First-principles data

Calculations on zirconium(IV) carbide (Fm-3m) ((110)[1-10] shear loading, all other σij = 0) with r2SCAN meta-GGA (remark: past the first instability in r2SCAN) yield a d_min(Zr–C) at peak stress (neighbor pairs of the unstrained lattice) of 2.19 Å and a max. Zr-C interatomic distance at max. stress (zero-strain neighbor list) of 2.83 Å.